DFT results

Crystal	Symmetry	Theory	Result
Ba1 La2 Ni9	R-3m, No. 166	DFT-r2SCAN	resistivity × MFP, worst axis 32.9 ×10⁻¹⁶ Ω m²; current spin polarization 6 %
Fe2 Ni8 Si1	C2/m, No. 12	DFT-r2SCAN	resistivity × MFP, worst axis 12.6 ×10⁻¹⁶ Ω m²; current spin polarization 71 %
Ga2 Nb2 Ta1	P4/mbm, No. 127	DFT-r2SCAN	resistivity × MFP, worst axis 28.7 ×10⁻¹⁶ Ω m²
Ge1 Pd5 Sc1	P4/mmm, No. 123	DFT-r2SCAN	resistivity × MFP, worst axis 26.8 ×10⁻¹⁶ Ω m²
Cr1 Mn1 Sc1	I2_12_12_1, No. 24	DFT-r2SCAN	resistivity × MFP, worst axis 75.8 ×10⁻¹⁶ Ω m²
Pd5 Si1 Y3	Imma, No. 74	DFT-r2SCAN	resistivity × MFP, worst axis 38.9 ×10⁻¹⁶ Ω m²
Mo4 Nb4 W3	C2/m, No. 12	DFT-r2SCAN	resistivity × MFP, worst axis 9.90 ×10⁻¹⁶ Ω m²
Al1 F6 Zn1	R-3, No. 148	DFT-r2SCAN	resistivity × MFP, worst axis 46.9 ×10⁻¹⁶ Ω m²; current spin polarization -100 %
Bi1 Pd6 Sr2	C2/m, No. 12	DFT-r2SCAN	resistivity × MFP, worst axis 24.3 ×10⁻¹⁶ Ω m²
B1 Ge2 Pt8	C2/m, No. 12	DFT-r2SCAN	resistivity × MFP, worst axis 25.0 ×10⁻¹⁶ Ω m²
Ti2TaGaC2	P63/mmc	DFT-r2SCAN	resistivity × MFP, worst axis 20.3 ×10⁻¹⁶ Ω m²
Ni1 V2	Fmmm, No. 69	DFT-r2SCAN	resistivity × MFP, worst axis 10.1 ×10⁻¹⁶ Ω m²
Mg1 Pd3	P6_3/mmc, No. 194	DFT-r2SCAN	resistivity × MFP, worst axis 10.4 ×10⁻¹⁶ Ω m²; current spin polarization 5 %
Dy1 In1 Mg1	P-62m, No. 189	DFT-r2SCAN	resistivity × MFP, worst axis 119 ×10⁻¹⁶ Ω m²
Nb1 S6 Zr2	C2/m, No. 12	r²SCAN+rVV10	resistivity × MFP, worst axis 257 ×10⁻¹⁶ Ω m²
La2Pt5Zn5	Pmmm	DFT-r2SCAN	resistivity × MFP, worst axis 23.8 ×10⁻¹⁶ Ω m²
In1 N1 Ti1 Zr1	P-3m1, No. 164	DFT-r2SCAN	resistivity × MFP, worst axis 44.3 ×10⁻¹⁶ Ω m²
Mo1 Nb6 W2	C2/m, No. 12	DFT-r2SCAN	resistivity × MFP, worst axis 7.93 ×10⁻¹⁶ Ω m²
Ga1 In1 La1 Mg2	I4mm, No. 107	DFT-r2SCAN	resistivity × MFP, worst axis 37.9 ×10⁻¹⁶ Ω m²
Ge1 Mg2	P4/nmm, No. 129	DFT-r2SCAN	resistivity × MFP, worst axis 38.3 ×10⁻¹⁶ Ω m²
Rh3PdIn4	R-3m	DFT-r2SCAN	resistivity × MFP, worst axis 12.1 ×10⁻¹⁶ Ω m²
Au6 Ge1 Mg1	P4/mmm, No. 123	DFT-r2SCAN	resistivity × MFP, worst axis 13.1 ×10⁻¹⁶ Ω m²
Ga4 Ru2 Y3	C2/m, No. 12	DFT-r2SCAN	resistivity × MFP, worst axis 38.8 ×10⁻¹⁶ Ω m²
Al5 Fe1 Ir4	P4/mmm, No. 123	DFT-r2SCAN	resistivity × MFP, worst axis 35.1 ×10⁻¹⁶ Ω m²